| formula | symmetry | case | theory | cell volume per atom [A^3/atom] |
|---|---|---|---|---|
| A15 Cr3Ge | - | spin-paired calculation | r2SCAN | 11.8 |
| SnThI6 | #163 | - | r2SCAN+rVV10 | 44.8 |
| Cu3Ti3I14 | P1 | - | r2SCAN+rVV10 | 35.0 |
| Al3O3N | R-3m | - | r2SCAN | 9.1 |
| P2NHBr6 | #1 | - | r2SCAN+D3 | 28.1 |
| GaPtIrNpSi | #129 | - | r2SCAN | 17.8 |
| BaSiOS2 | #121 | - | PBE | 25.9 |
| MgI2O6 | #4 | - | r2SCAN | 14.9 |